Computed values

When SrPdSi3 in I4mm, No. 107 is calculated with DFT-r2SCAN, the computed Eg is 0.00 eV.
We ran GAM on Ag3Al in P-6m2 and found that its atomic volume is 17.9 Å³ per atom.
When Mo3Ag in P2/m is calculated with DFT-PBEsol, the transverse elastic wave velocity in the polycrystal is 2.326 km/s and the Debye temperature (elastic) is 312.4 K.
We ran DFT-r2SCAN on TiSe2 in Pbcn, No. 60 and found that its minimum optical phonon frequency ω_min at the Γ point (imaginary modes negative) is 66.72 cm-1.